Simulation summary

Crystal & Symmetry & System & Theory & Result \\
\hline
melilite-type strontium magnesium disilicate & - & - & DFT-HSE06 & computed smallest direct band-gap energy E_g,dir 6.62 eV \\
ThLa & P4/mmm, tetragonal & - & r2SCAN+rVV10 & enthalpy of formation 0.06 eV per atom \\
Al5Sb3Te3 & Pmm2 & - & DFT-HSE06 & computed smallest direct band-gap energy E_g,dir 1.59 eV \\
SnPbS₂ & P2₁/m, monoclinic & - & r2SCAN+rVV10 & enthalpy of formation -0.58 eV per atom \\
Th₃LaN₄ & Cmmm, orthorhombic & element: Th & r2SCAN, harmonic & minimum optical phonon frequency at q = 0 (r2SCAN, imaginary given as negative) 84 cm-1; highest q = 0 phonon frequency from the analytic part of the r2SCAN dynamical matrix 405 cm-1; lowest wavenumber of the cell-doubling phonons calculated with r2SCAN (negative if imaginary) 64 cm-1; most negative vibrational frequency with the r2SCAN meta-GGA (0 if all frequencies are real) 0 cm-1; highest phonon frequency calculated with r2SCAN 427 cm-1; ⟨ω_ph⟩ (r2SCAN) 215 cm-1 \\
full-Heusler InTiNi₂ & - & - & DFT-PBEsol & electrical resistivity at 300 K 61.6 micro-ohm cm \\
LuCs₃I₆(021) slab & C2, monoclinic & - & r2SCAN+rVV10 & E_surf 0.13 J/m² \\
CaLaFeMoO6 & P21 & - & HSE06, on the structure from r2SCAN+U, of the electrons alone, at long wavelengths & n 2.558; birefringence δ 0.156 \\
scheelite-type YVO4 & I41/a & temperature: 300, grain: 20, mass of: Y, mass: 175.0 & Boltzmann equation in r2SCAN, with Y's mass set to 175 & direction-averaged κ_L (20 nm grains, 300 K, r²SCAN phonon BTE, one element's mass changed) 2.88 W/mK \\
AlGaCu₂Te₄ & I4̄, tetragonal & - & HSEsol & volume per atom 26.8 Å³ per atom \\
AuMnSe₄ & P2/m, monoclinic & - & DFT-r2SCAN & shear modulus 22 GPa; Young's modulus E 54 GPa \\
Zr₂SiN & P6₃/mmc, hexagonal & - & DFT-r2SCAN & mass per unit volume 6.03 g/cm^3; energy relative to competing phases 228 meV per atom; atomization energy per atom 6.45 eV per atom; density of states at the Fermi level 0.39 per eV per atom \\